methylated amorphous SiO2 model of SiOCH (2.8 × 10¹⁴ Si-CH3/cm², 1.4 × 10¹⁴ OH/cm²) following chemisorption by O-H* + MoO2Br2 → O-MoO2Br* + HBr, H2 adsorbed, 1.45 nm² of surface per supercell
functional: r2SCAN+rVV10
remark: not checked against measurements; one patch of a glass that a learned potential made; the slab may have a lower form
energy change on adsorption of the intact molecule (negative if bound): -0.04 eV